{"compound": "Ir growth on Ir(211) by thermal ALD with alternating Ir(C2H4)2Cp and N2H4 pulses", "system": "doses: 10 Pa for 2 s then 100 Pa for 10 s, with 5 s purges", "method": "a mean-field microkinetic model on r2SCAN+rVV10//rev-vdW-DF2 (worse than guessing on published processes)", "remark": "this model missed its lab check; every site acts as a step edge in the model; the precursor already loosens a ligand as it lands; the model has no sink for the precursor's carbon, so any that stays limits growth; self-limited growth", "net Ir GPC at 400 °C [atoms/nm²]": 2.6}